Simulation summary

With r2SCAN+rVV10 with HSE06 band edges, we obtain for Au (111) on X2 oxyorthosilicate-structured Y₂SiO₅ (1̄11) an electron Schottky barrier of 3.96 eV.
With r2SCAN+rVV10 with HSE06 band edges, we obtain for VRh₃ (111) (Pm3̄m)/SrGeTeO₆ (112̄0) (P312) (remark: this method failed a lab check: a barrier's change between two metals on one substrate) an electron Schottky barrier of 1.44 eV and a hole Schottky barrier of 3.81 eV.
With r2SCAN+rVV10 with HSE06 band edges, we obtain for Pm-3m ScPt(110) on Pnma GeS(100) (remark: this method failed a lab check: a barrier's change between two metals on one substrate) an electron Schottky barrier of 0.780 eV and a hole Schottky barrier of 0.909 eV.
Calculations on a Tb/InAlP₂ (001) Schottky contact with r2SCAN with HSE06 band edges (remark: this method failed a lab check: a barrier's change between two contacts on one III–V crystal; this method failed a lab check: a barrier's change between two nitrides or other such compounds on Si or Ge; 4f levels left out) yield an electron Schottky barrier of 0.819 eV and a hole Schottky barrier of 1.41 eV.